Simulation summary

| Crystal | System | Functional | Remark | Energy relative to the wurtzite phase [meV per formula unit] |
|---|---|---|---|---|
| Ti-doped rocksalt Zn0.67Mg0.33O with Ti on 2.08% of cation sites and charge-compensating cation vacancies on 2.08% | zero external stress, random alloy modelled by one Zn30Mg16TiO48 SQS | r2SCAN+rVV10 | this method missed its lab check | -20.3 |
| B3 (zinc blende) Al0.75Sc0.25N containing 6.25 at.% substitutional Zn (cation-site basis) and 2.08% compensating V_N (N-site basis) | zero external stress, random alloy modelled by one Al33Sc12Zn3N47 SQS | r2SCAN+rVV10 | not checked against measurements | 97.0 |
| NaCl-type Al0.75Sc0.25N with 8.33% Zn and 8.33% Si substitution on the cation sublattice | zero external stress, random alloy modelled by one Al28Sc12Si4Zn4N48 SQS | r2SCAN+rVV10 | this method missed its lab check | 251.4 |
| layered hexagonal AlN doped with 4.17 cat% Gd, held flat | zero external stress, random alloy modelled by one Al46Gd2N48 SQS | DFT-LDA | not checked against measurements | 192.8 |
| rock salt AlN with Ca on 8.33% of the cation sites and Ta on 4.17% of the cation sites | stress-free, one quasi-random Al42Ca4Ta2N48 cell | DFT (PBEsol) | the same calculation in r2SCAN+rVV10 missed its lab check | 220.3 |
| GaN:Zn,Hf (4.17 and 4.17 cat%, respectively), layered hexagonal structure with the layers fixed flat | zero external stress, random alloy modelled by one Ga44Zn2Hf2N48 SQS | DFT (PBEsol) | not checked against measurements | 408.3 |
| In-substituted AlN in the zinc blende structure, with an In cation site fraction of 16.7% | zero external stress, random alloy modelled by one Al40In8N48 SQS | HSE06 on r2SCAN+rVV10 geometries | not checked against measurements | 37.8 |
| rock salt GaN with Sc on 50% of the cation sites | stress-free, one quasi-random Ga24Sc24N48 cell | DFT-LDA | the same calculation in r2SCAN+rVV10 missed its lab check | 68.1 |